Calculated properties

## Ga3PtTh (I4mm)
r²SCAN results
heat of formation: -0.9 eV atom⁻¹

## 1T-Gd2CCl2
r2SCAN+rVV10 results
heat of formation: -1.8 eV atom⁻¹

## Ta4Ir (I4/m)
r²SCAN results
magnetic moment: 0.0 μ_B/atom

## melilite-type ZnSr2Si2O7, neutral vacancy on the Si sublattice, Si-rich
r²SCAN results
defect formation energy: 12.4 eV

## Rh3La4(321) slab (I-43d)
r²SCAN results
γ_surf: 0.9 J/m2

## InZr2S4 (P2/m)
r²SCAN results
compression modulus: 36 GPa

## As3Se4 (C2/m)
r2SCAN+rVV10 results
theoretical energy gap: 0.0 eV

## Zn8AsP7Se8S16 (Cm)
r2SCAN+D4 results
shear modulus of elasticity: 17 GPa
E: 44 GPa